Calculated properties

Within r2SCAN+rVV10, AuAlS2 (Pccm, orthorhombic) is found to have a mdh* of 0.65 m0, an effective density of states in the valence band at 300 K of 1.3e+19 per cm³ and a splitting of the top two valence bands of 2.10 eV.